Computed values

With optB88-vdW//r²SCAN+rVV10, we obtain for the reaction Ru(EtCp)2 → C14H17Ru* + H* (by C-H scission, and then H2O leaves to the gas; Ru(EtCp)2 = bis(ethylcyclopentadienyl)ruthenium) at a full inhibitor layer of ethanol (bound by EtOH + OH* → C2H5O* + H2O; 5.6 per nm²), less one molecule per cell, on Cu2O(100) with 5.6 bridging OH per nm² (a model of copper's native oxide) (1.43 nm² cell) (remark: not checked against measurements) a reaction energy before product desorption, relative to the separated reactants of 0.49 eV and an overall reaction energy, separated reactants to separated products of 0.93 eV.
Calculations on the reaction Ru(dmbd)(CO)3 → RuC9H10O3* (in which its C bonds to the surface's O; Ru(dmbd)(CO)3 = tricarbonyl(2,3-dimethylbutadiene)ruthenium) on hydroxylated monoclinic ZrO2(-111), with 4.5 bridging OH per nm² (1.33 nm² cell) with rev-vdW-DF2//r²SCAN+rVV10 (remark: not checked against measurements) yield an annealed-surface reaction energy, separated reactants to adsorbed products of -0.44 eV.
With r²SCAN+rVV10//rev-vdW-DF2, we obtain for the F-transfer step from adsorbed BH2F to the Rh(211) surface, BH2F* → BH2* + F* (remark: not checked against measurements; the slab's lower magnetic state isn't used) a reaction energy at infinite separation of the adsorbed species of 0.42 eV.
With r²SCAN+rVV10//rev-vdW-DF2, we obtain for the reaction Mo(CH3C(CH2)(CH3)N)* → Mo* + CH3C(CH2)(CH3)N* on Si-terminated tetragonal MoSi2(112) (remark: this method puts whole depositions too far uphill; the surface itself rearranges) a reaction energy at infinite separation of the adsorbed species of -0.14 eV.
With optB88-vdW//rev-vdW-DF2, we obtain for the reaction SiCl3CH3* → CH3* + SiCl3* on Ru/Si-terminated CsCl-type RuSi(110) (remark: not checked against measurements) a reaction energy at infinite separation of the adsorbed species of -0.35 eV.
With optB88-vdW//r²SCAN+rVV10, we obtain for the reaction [C2H5O]* + Hf(NMe2)4 → NMe2* + [C2H5O]Hf(NMe2)3 (Hf(NMe2)4 = tetrakis(dimethylamido)hafnium) at a full inhibitor layer of ethanol (bound by EtOH → C2H5O* + ½ H2; 5.7 per nm²) on bare Ru(0001) (1.57 nm² cell) (remark: not checked against measurements; the separated products may be too high) an overall reaction energy, separated reactants to separated products of 0.95 eV.
With optB88-vdW//rev-vdW-DF2, we obtain for the reaction IrCp(CO)2* → IrCp(CO)* + CO* on Al/Ir-terminated IrAl(110) (remark: this method puts whole depositions too far uphill) a reaction energy at infinite separation of the adsorbed species of -0.64 eV.
With optB88-vdW//rev-vdW-DF2, we obtain for the reaction Mo(OH)* → MoO* + H* on Si-terminated Mo5Si3(110) (remark: this method puts whole depositions too far uphill) a reaction energy at infinite separation of the adsorbed species of -0.25 eV.